Computed values

Task: estimate the HSE06 on r2SCAN geometries result for an H atom (neighbours Ga at 1.69 Å (which has 3 O), Ga at 1.82 Å (2 O); nearest O at 2.59 and 2.74 Å) at an O vacancy holding one H (charge -1; as H on metal; the missing O was bonded to 2 Ga and 1 Zn; nearest metals Ga at 1.7 Å, Ga at 1.8 Å, Zn at 3.1 Å, Zn at 3.3 Å and In at 3.4 Å) in low-density a-InGaZnO$_4$ model with ρ = 5.24 g·cm⁻³ (remark: such values missed their lab check, which had only other elements; a learned potential made the glass; metals trap two of the electrons, and in HSE06 such forms are almost never as stable as charge +1).
Answer: C_Q(²H) 0.059 MHz and EFG asymmetry parameter η 0.37

Q: What does RPBE-D3(0) on r2SCAN+rVV10 geometries give for an isolated He atom on suspended monolayer h-BN with one B monovacancy (remark: r2SCAN+rVV10 missed its lab check on the few such cases measured; partly strain, at r2SCAN+rVV10's lattice constant)?
A: The energy at the translocation transition state relative to the isolated gas species and membrane is 1.87 eV and the permeation barrier from the physisorbed state is 1.90 eV.

Task: estimate the PBEsol result for monoclinic (P21/c) Hf0.5Zr0.5O2 with Ge on 9.38% of the cation sites (stress-free, one quasi-random Zr15Hf14Ge3O64 cell).
Answer: ε$_r$^S (static, mean) 19.4, lowest principal low-frequency permittivity at constant strain, electronic plus ionic 16.5, intermediate principal static dielectric constant at constant strain 19.8 and largest principal static dielectric constant at fixed strain 21.9

Q: What does scalar-relativistic PBE0 give for an isolated pair of neutral Si and Ga atoms (lowest electronic state found, relative to the separate atoms) (remark: not checked against measurements)?
A: The E$_{int}$ at R = 0.2 Å is 8274.4 eV, the E$_{int}$ at R = 0.25 Å is 5184.4 eV, the E$_{int}$ at R = 0.3 Å is 3388.3 eV, the E$_{int}$ at R = 0.35 Å is 2283.8 eV, the E$_{int}$ at R = 0.4 Å is 1590.0 eV and the E$_{int}$ at R = 0.45 Å is 1145.8 eV.